With r2SCAN+rVV10, we obtain for NEt3 adsorbed on Si(100)-(2×1), with one Cl on each dimer atom (molecular adsorption, coverage 0.85 nm⁻²) a surface deformation energy of 0.00 eV, an adsorbate preparation energy of 0.02 eV, an interaction energy between the distorted adsorbate and distorted surface of -0.45 eV and a nonlocal dispersion contribution to the adsorption energy of -0.31 eV.
Calculations on Cl⁺ elimination from HfHCl3⁺ in vacuum to yield HfHCl2 with ωB97M-V//ωB97X-D3(BJ) (remark: not checked against measurements) yield a dissociation energy D_0 of 7.67 eV.
With LDA on rescaled PBEsol geometries, we obtain for the (153) surface of TiN (Fm-3m) (unreconstructed, vicinal to N-ended (111), lowest-energy edge termination in PBEsol at midway chemical potentials, whose least coordinated atom is N with 3 neighbours, with 1 fewer N atom per period than the crystal and its terraces would have) (remark: not checked against measurements) an E_surf (chemical potentials midway between the pure elements' limits) of 2.96 J m⁻².
With hybrid DFT (HSE06), we obtain for Ru_ad on free-standing ML h-BN (remark: such values missed their lab check) a trap level Et − Ev (+/0) of 1.33 eV, an ε(+1/0) − E_vac of -5.24 eV, a trap level Et − Ev (0/-) of 4.93 eV and an ε(0/-1) − E_vac of -1.64 eV.
Calculations on the reaction N-H* + Si3H8 → N-SiH(SiH3)2* + H2 on NH2/OH/NH-terminated amorphous Si2N2O (1.7, 3.4 and 3.4 groups/nm², respectively) (1.18 nm² surface unit cell) with rev-vdW-DF2//r2SCAN+rVV10 (remark: not checked against measurements; its edge-sharing tetrahedra may be unusually reactive; one patch of a glass that a learned potential made; the slab has a lower form) yield an E(adsorbed products) − E(separated reactants) of -0.63 eV, a ΔEr for non-interacting reactants going to non-interacting products of -0.60 eV and an E_des of the gaseous product of 0.03 eV.
With RPBE, we obtain for S substituting for Co at the coincidence interface of Si-terminated CoSi2(111) with bcc Ta(110) (interfacial solute density of one atom per 1.22 nm², 5:8 surface cells in coincidence at 24.7°, tantalum layer strained by 0.5% and -1.5%) (remark: not checked against measurements; an idealized interface, with no sites tried inside the Ta; the solute relaxes over 1 Å off that site) a lowest segregation energy, referenced to a substitutional site in bulk CoSi2 (negative values favour segregation) of -0.44 eV.
Calculations on F trapped at a vacancy of Si in TiSi2 (Cmcm) (the lowest of the inequivalent Si sites, F next to 3 Ti and 3 Si, including the vacancy's formation, F taken from F2 gas, removed Si referred to the pure element) with PBEsol on rescaled r2SCAN geometries (remark: not checked against measurements) yield an E_sol (no ZPE) of -0.77 eV and a solution energy including r2SCAN zero-point energy of -0.74 eV.
With DFT (PBEsol), we obtain for wurtzite GaN containing 33.3 at.% indium relative to total cations ((0001) film, -2% biaxial strain, one Ga32In16N48 SQS) (remark: not checked against measurements) a basal-plane static dielectric constant at fixed strain of 10.99 and a static dielectric constant along c at fixed strain of 12.41.
Calculations on V_Nb-mediated Pt_Nb diffusion in Nb (path: the lowest for long-range travel) with DFT (PBEsol) (remark: this method makes the host too soft in shear; an unconfirmed saddle; this method missed its lab check) yield a lowest slope of migration energy vs. tensile biaxial strain in the (110) plane among hop orientations of -49 meV/%, a highest slope of migration energy vs. tensile biaxial strain in the (110) plane among hop orientations of 40 meV/% and a strain sensitivity of the diffusion (migration) barrier, ∂Em/∂ε, uniaxial stress along [100], tension positive of -3 meV/%.
With r2SCAN+rVV10, we obtain for the reaction PH3(g) → PH2* + H* (dissociative adsorption) at the two atoms of one dimer (bare Si and bare Si) on clean Si(001)-(2×1) with one subsurface As atom just below the reaction site (surface cell area 2.36 nm²) a r(P-Si), bond formed, in the product geometry of 2.27 Å and a r(H-Si), bond formed, in the product geometry of 1.49 Å.
Calculations on La1 Os2 Si2 (No. 139) with LAK (remark: not checked against measurements) yield a ballistic conductance per unit area across the (001) plane of 0.621 ×10¹⁵ S/m², a ballistic conductance per unit area across the (100) plane of 0.384 ×10¹⁵ S/m², a ballistic conductance per unit area across the (110) plane of 0.386 ×10¹⁵ S/m², a ballistic conductance per unit area across the (101) plane of 0.432 ×10¹⁵ S/m², a ballistic conductance per unit area across the (111) plane of 0.393 ×10¹⁵ S/m² and an orientation-averaged ballistic conductance per unit area of 0.472 ×10¹⁵ S/m².
Calculations on gaseous FeOF (name: fluorooxoiron) with ωB97X-D3(BJ) (remark: a ground state's spin is unsure) yield an ω_1 (harmonic, 3 modes in ascending order) of 38 cm^-1, an ω_2 (harmonic, 3 modes in ascending order) of 634 cm^-1 and an ω_3 (harmonic, 3 modes in ascending order) of 944 cm^-1.
With r2SCAN+rVV10, we obtain for wurtzite GaN with Sr on 4.17% of the cation sites and Sn on 4.17% of the cation sites (stress-free, one quasi-random Ga44Sr2Sn2N48 cell) an effective coordination number around Ga of 4.0, a mean interatomic distance from Ga to its bonded neighbors of 1.951 Å, an effective coordination number around Sr of 4.0, a mean interatomic distance from Sr to its bonded neighbors of 2.360 Å, an effective coordination number around Sn of 4.0 and a mean interatomic distance from Sn to its bonded neighbors of 2.052 Å.
With r2SCAN+rVV10 with PBEsol's Born charges and ε∞, we obtain for the 8-formula-unit anatase TiO2 cell containing 1 substitutional In_Ti and 1 interstitial Li_i (single-domain Cm phase, lowest-energy configuration sampled, clamped at its stress-free lattice, 0 K, parent anatase axes ordered a ≤ b) (remark: this method missed its lab check; the cell is polar, so this may be a frozen ferroelectric's response) an effective k value along b over ±1 MV/cm of 90.1, a field-induced polarization along b at 1 MV/cm of 7.89 μC/cm2 and a Wst (1 MV/cm, E ∥ b) of 3.47 J/cm³.
With ωB97M-V//ωB97X-D3(BJ), we obtain for the gas-phase dissociative ionization e⁻ + tBuNHNH2 → (CH3)3CNNH2 + H⁺ + 2 e⁻ (parent molecule: tert-butylhydrazine) an Eth (thermochemical, 0 K) of 16.82 eV.
Calculations on Ga5 Rh3 (No. 2) (structure optimized with r2SCAN, axes chosen so that c > b > a) with r2SCAN with spin–orbit coupling + Boltzmann transport with a constant relaxation time (remark: the same calculation in r2SCAN missed its lab check on Hall coefficients for a constant mean free path; a component's sign depends on the scattering that is assumed) yield a low-field ordinary Hall constant at 295 K, averaged over field directions (positive if hole-like) of 25.4 ×10⁻¹⁰ m³/C.